formula & symmetry & system & theory & remark & result \\
\hline
LaYCN$_2$O$_2$ & P3m1, No. 156 & - & r2SCAN & without LO-TO splitting & highest optical phonon frequency at Γ 2113 cm^-1 \\
NaInH4 & Cmcm & - & PBEsol & - & CBM effective mass 0.60 m_0 \\
Be$_2$Al$_2$Si$_2$P$_3$N$_3$ & P1, No. 1 & - & r2SCAN+D3(BJ) & doubtful: it includes the strain energy of another functional's geometry & enthalpy of formation -0.72 eV atom⁻¹ \\
PbB$_2$SnO$_6$ & R$\bar{3}$, No. 148 & under uniaxial strain of +2% in the [0001] direction & PET-OMAD-S (machine-learned potential) & - & average volume per atom 12.2 Å³ per atom \\
titanium tantalum tungsten silicide (TiTaW$_2$Si$_2$) & Fmm2, No. 42 & - & PBEsol & - & v$_L$ (polycrystal) 5.759 km s⁻¹; v$_t$ (polycrystal) 3.191 km s⁻¹; Debye characteristic temperature from elastic data 431.5 K \\
Al4PAs2Sb & P-4m2 & - & PET-OMat-S (machine-learned potential) & - & lowest ω$_{opt}$(Γ) (< 0 if imaginary) 65.23 cm^-1 \\
cobalt iron boride (CoFeB$_2$) & Amm2, No. 38 & - & HSE06 & doubtful & Hill shear modulus 150.3 GPa; Hill-averaged Young's modulus 372.9 GPa; Voigt-Reuss-Hill Poisson ratio ν$_{VRH}$ 0.240; v$_L$ (polycrystal) 7.912 km s⁻¹; v$_t$ (polycrystal) 4.625 km s⁻¹; Debye characteristic temperature from elastic data 761.6 K \\
zirconium titanium vanadium germanide (ZrTi$_2$VGe$_2$) & P4mm, No. 99 & - & PBEsol & - & second-order elastic constant C$_{33}$ 286.9 GPa; second-order elastic constant C$_{44}$ 63.18 GPa; polarization-averaged intraband plasma energy 3.432 eV; bare in-plane plasma frequency ω$_p$,ab 3.840 eV; c-axis unscreened plasma energy 2.417 eV; direction-averaged ρλ 12.23 10⁻¹⁶ Ω m² \\
Ti3VC3N & R3m & - & r2SCAN+SOC & - & D(E) averaged from about 0.2 eV below to about 0.2 eV above E$_F$ 0.320 states/eV per atom \\
LiInS & Cmcm & - & PET-MAD-S 1.6 (machine-learned potential) & - & B$_0$ 36 GPa \\
KNaGe2H6 & Pm & - & SG4 & - & enthalpy of formation -0.04 eV atom⁻¹ \\
Ca-Mg-Pt-Al compound CaMgPt$_2$Al & I$\bar{4}$m2, No. 119 & - & r2SCAN+SOC & - & enthalpy of formation -0.94 eV atom⁻¹ \\
LiTl$_4$Br$_3$I$_2$ & C2/m, No. 12 & - & r2SCAN & - & theoretical density 5.904 g cm⁻³; nearest-neighbor distance averaged over all atoms 3.072 angstrom; lattice parameter a 16.20 angstrom; b 4.712 angstrom; c lattice constant 11.54 angstrom; cell angle beta (conventional cell) 122.6 deg \\
AlTe & R3m & at 6 GPa & B3LYP & - & calculated smallest valence-to-conduction band gap at the same k-point 3.393 eV \\
LuInV2O8 & I-4m2 & - & r2SCAN+D3(BJ)-ATM & - & average volume per atom 12.4 Å³ per atom \\
wurtzite MnO & - & - & TPSS & not the ground state & magnetic moment per atom 2.50 Bohr magnetons per atom \\